First-principles data

splitting of surface-bound C6H6 into surface-bound cyclo[CCHCHCHCHCH] and one H adatom on the (100) face of rhodium by harmonic transition-state theory on optB88-vdW//rev-vdW-DF2 (remark: the same calculation in rev-vdW-DF2 missed its lab check on barriers) -> log10 kf(200 °C) in s⁻¹ -1.0, log10 kf(300 °C) in s⁻¹ 1.4, log10 kf(400 °C) in s⁻¹ 3.2, log10 of the reverse rate constant in s⁻¹ at 300 °C, per site at unit coverages 8.6, log10 of the reaction probability per gas-surface collision at 300 °C 0.0
CH3N(CH2)CH3* → CH3N(CH2)CH2* + H* step on the (001) face of Al/Cu-terminated η2-CuAl, indexed with b < c < a by harmonic transition-state theory on r²SCAN+rVV10//rev-vdW-DF2 (remark: the same calculation in rev-vdW-DF2 missed its lab check on barriers) -> log10 kf(200 °C) in s⁻¹ -1.3, log10 kf(300 °C) in s⁻¹ 1.1, log10 kf(400 °C) in s⁻¹ 2.9, log10 of the reverse rate constant in s⁻¹ at 300 °C, per site at unit coverages 1.0
the reaction CHOH* → HCO* + H* on Ir(100) by harmonic transition-state theory on RPBE//rev-vdW-DF2 -> log10 kf(200 °C) in s⁻¹ 10.2, log10 kf(300 °C) in s⁻¹ 10.7, log10 kf(400 °C) in s⁻¹ 11.2, log10 of the reverse rate constant in s⁻¹ at 300 °C, per site at unit coverages 7.3
the reaction Ru(Me-amd)2(CO)2* → Ru(Me-amd)(CO)2* + Me-amd* on Ru(0001) precovered with 3.8 NH per nm², 1.59 nm² cell, Me-amd: N,N'-dimethylacetamidinate by harmonic transition-state theory on r²SCAN+rVV10//rev-vdW-DF2 (remark: the same calculation in rev-vdW-DF2 missed its lab check on clean surfaces' barriers; the barrier may be far too high, as the path may not begin at the reactant's lowest pose; DFT didn't follow the whole path; may be too fast, as any rise to the separated fragments isn't counted) -> log10 kf(200 °C) in s⁻¹ 7.3, log10 kf(300 °C) in s⁻¹ 8.5, log10 kf(400 °C) in s⁻¹ 9.4, log10 of the reactive sticking coefficient at 300 °C, neglecting site blocking by the layer 0.0
*HCOOH → *COOH + *H on Mo(321) predosed with bromine to 6.3 atoms nm⁻², supercell area of 1.11 nm² by harmonic transition-state theory on RPBE//rev-vdW-DF2 (remark: the reactant is unbound in this method, so this means little) -> log10 kf(200 °C) in s⁻¹ 11.1, log10 kf(300 °C) in s⁻¹ 11.4, log10 kf(400 °C) in s⁻¹ 11.6
bond-breaking step that turns adsorbed CH3CH2CHC into adsorbed CH3CHCHC plus hydrogen adatom on Co/Si-terminated CoSi2(110) by harmonic transition-state theory on optB88-vdW//rev-vdW-DF2 (remark: the same calculation in rev-vdW-DF2 missed its lab check on barriers) -> log10 kf(200 °C) in s⁻¹ 1.4, log10 kf(300 °C) in s⁻¹ 3.2, log10 kf(400 °C) in s⁻¹ 4.5, log10 of the reverse rate constant in s⁻¹ at 300 °C, per site at unit coverages 6.8
CH3I* → CH3* + I* on the Al-terminated NiAl(100) surface by harmonic transition-state theory on optB88-vdW//rev-vdW-DF2 (remark: the same calculation in rev-vdW-DF2 missed its lab check on barriers) -> log10 kf(200 °C) in s⁻¹ 10.1, log10 kf(300 °C) in s⁻¹ 10.5, log10 kf(400 °C) in s⁻¹ 10.8, log10 of the reverse rate constant in s⁻¹ at 300 °C, per site at unit coverages -11.0, log10 of the reaction probability per gas-surface collision at 300 °C 0.0
reaction Al(CH3CH(CH2)CH3)2(N(CH3)2)* → Al(CH3CH(CH2)CH3)2* + N(CH3)2* on Al-terminated D023-ZrAl3(110) by harmonic transition-state theory on r²SCAN+rVV10//rev-vdW-DF2 (remark: the same calculation in rev-vdW-DF2 missed its lab check on barriers) -> log10 kf(200 °C) in s⁻¹ 8.1, log10 kf(300 °C) in s⁻¹ 9.0, log10 kf(400 °C) in s⁻¹ 9.6, log10 of the reverse rate constant in s⁻¹ at 300 °C, per site at unit coverages 4.8, log10 of the reaction probability per gas-surface collision at 300 °C 0.0
surface reaction cyclo[CH2CH2CH2CHCH]* → cyclo[CH2CH2CHCHCH]* + H* over the Si-terminated (210) facet of HfSi (axes b < c < a) by harmonic transition-state theory on RPBE//rev-vdW-DF2 -> log10 kf(200 °C) in s⁻¹ 0.7, log10 kf(300 °C) in s⁻¹ 2.7, log10 kf(400 °C) in s⁻¹ 4.1, log10 of the reverse rate constant in s⁻¹ at 300 °C, per site at unit coverages 9.3, log10 of the reaction probability per gas-surface collision at 300 °C -14.3
reaction SiFI3* → SiFI2* + I* on Si-terminated ZrSi2(021) (axes c < a < b) by harmonic transition-state theory on r²SCAN+rVV10//rev-vdW-DF2 (remark: the same calculation in rev-vdW-DF2 missed its lab check on barriers; the saddle is mainly another motion than the bond's breaking) -> log10 kf(200 °C) in s⁻¹ 12.1, log10 kf(300 °C) in s⁻¹ 12.1, log10 kf(400 °C) in s⁻¹ 12.2, log10 of the reverse rate constant in s⁻¹ at 300 °C, per site at unit coverages -5.0, log10 of the reaction probability per gas-surface collision at 300 °C -0.1
surface reaction MoF3(a) → MoF2(a) + F(a) on the Si termination of hexagonal MoSi2(10-11) by harmonic transition-state theory on RPBE//rev-vdW-DF2 (remark: the surface itself rearranges; a bond is so stretched that an adsorbate may be little more than its pieces; the saddle has no imaginary mode on a rigid slab; the path may not begin at the reactant's pose) -> log10 kf(200 °C) in s⁻¹ 11.0, log10 kf(300 °C) in s⁻¹ 11.3, log10 kf(400 °C) in s⁻¹ 11.4
step Si(CH3)(CHCH2)* → SiCHCH2* + CH3* on the θ phase of CuAl2, (101) facet, Al/Cu-terminated by harmonic transition-state theory on RPBE//rev-vdW-DF2 (remark: the surface itself rearranges) -> log10 kf(200 °C) in s⁻¹ 0.3, log10 kf(300 °C) in s⁻¹ 2.5, log10 kf(400 °C) in s⁻¹ 4.1
the reaction Al(N(CH3)2)2(EtCp)* → Al(N(CH3)2)(EtCp)* + N(CH3)2* on Al-terminated Ni2Al3(10-11) by harmonic transition-state theory on r²SCAN+rVV10//rev-vdW-DF2 (remark: the same calculation in rev-vdW-DF2 missed its lab check on barriers; an adsorbate's ring lies on the surface, and has nearly left its metal; the barrier may be far too high, as the path may not begin at the reactant's lowest pose) -> log10 kf(200 °C) in s⁻¹ 4.8, log10 kf(300 °C) in s⁻¹ 6.4, log10 kf(400 °C) in s⁻¹ 7.5